DFT results

Calculations on tetragonal LaOTeS2 [P4/nmm] with r2SCAN yield a theoretical band gap with spin-orbit coupling of 0.00 eV.
Calculations on hexagonal Bi2SnCa2 [P6_3/mmc] with r2SCAN+rVV10 yield a theoretical band gap with spin-orbit coupling of 0.00 eV.
Calculations on CaPtZn [P63/mmc] with r2SCAN yield a theoretical band gap with spin-orbit coupling of 0.00 eV.
Calculations on tetragonal ZnAuY2 [P4/mmm] with r2SCAN yield a theoretical band gap with spin-orbit coupling of 0.00 eV.
Calculations on monoclinic Sn6As2Se3S [C2/m] with HSE06 yield a theoretical band gap with spin-orbit coupling of 0.00 eV.
With HSE06, we obtain for orthorhombic Ge2Te2Se [Cmc2_1] a theoretical band gap with spin-orbit coupling of 0.00 eV.
With r2SCAN+rVV10, we obtain for monoclinic Bi2PbFr2 [C2/m] a theoretical band gap with spin-orbit coupling of 0.00 eV.
With r2SCAN, we obtain for cubic AlPtRuSc [F-43m] a theoretical band gap with spin-orbit coupling of 0.00 eV.
With r2SCAN, we obtain for YAuIn2 [I4/mmm] a theoretical band gap with spin-orbit coupling of 0.00 eV.
With HSE06, we obtain for cubic Mg3PbRb4F12 [Im-3m] a theoretical band gap with spin-orbit coupling of 6.13 eV.
With HSE06, we obtain for tetragonal HgPd5Se [P4/mmm] a theoretical band gap with spin-orbit coupling of 0.00 eV.
With HSE06, we obtain for ScTiSnN [P-3m1] a theoretical band gap with spin-orbit coupling of 0.00 eV.
With r2SCAN, we obtain for monoclinic W3VP8 [Cm] a theoretical band gap with spin-orbit coupling of 0.00 eV.
Calculations on tetragonal PtZrH [P4/nmm] with r2SCAN yield a theoretical band gap with spin-orbit coupling of 0.00 eV.
Calculations on orthorhombic AlGa2Ir2CoTi3 [Amm2] with r2SCAN yield a theoretical band gap with spin-orbit coupling of 0.00 eV.
With r2SCAN, we obtain for monoclinic Pt2Rh2Ni5 [C2/m] a theoretical band gap with spin-orbit coupling of 0.00 eV.
Calculations on Ca3IrC4 [C2/m] with r2SCAN yield a theoretical band gap with spin-orbit coupling of 0.00 eV.
Calculations on monoclinic SnZn2Ag8 [C2/m] with r2SCAN yield a theoretical band gap with spin-orbit coupling of 0.00 eV.
With HSE06, we obtain for hexagonal AuSrSb [P-6m2] a theoretical band gap with spin-orbit coupling of 0.00 eV.
Calculations on rhombohedral BiRh3Mg3 [R-3m] with HSE06 yield a theoretical band gap with spin-orbit coupling of 0.00 eV.
With r2SCAN, we obtain for rhombohedral Pt3PdRh3 [R-3] a theoretical band gap with spin-orbit coupling of 0.00 eV.
Calculations on tetragonal SnAlAg6 [P4/mmm] with r2SCAN yield a theoretical band gap with spin-orbit coupling of 0.00 eV.
Calculations on orthorhombic PtPr [Pnma] with r2SCAN (remark: 4f levels left out) yield a theoretical band gap with spin-orbit coupling of 0.00 eV.
With r2SCAN, we obtain for orthorhombic Sn3Pd4Ca2 [Cmce] a theoretical band gap with spin-orbit coupling of 0.00 eV.
Calculations on orthorhombic WVTi [Imma] with r2SCAN yield a theoretical band gap with spin-orbit coupling of 0.00 eV.
Calculations on monoclinic SnSbAs2 [Cm] with r2SCAN+rVV10 yield a theoretical band gap with spin-orbit coupling of 0.00 eV.
Calculations on La4GeTe2Se [P2/m] with HSE06 yield a theoretical band gap with spin-orbit coupling of 0.00 eV.
With HSE06, we obtain for orthorhombic Sn4Sb2TeSe [Fmm2] a theoretical band gap with spin-orbit coupling of 0.00 eV.
With HSE06, we obtain for InNb3Te3 [P21/m] a theoretical band gap with spin-orbit coupling of 0.00 eV.
With HSE06, we obtain for La2BiSbTe2 [P-4m2] a theoretical band gap with spin-orbit coupling of 0.00 eV.
With r2SCAN, we obtain for YRhIrIn [F-43m] a theoretical band gap with spin-orbit coupling of 0.00 eV.
Calculations on monoclinic IrLa2Si [P2_1/m] with r2SCAN yield a theoretical band gap with spin-orbit coupling of 0.00 eV.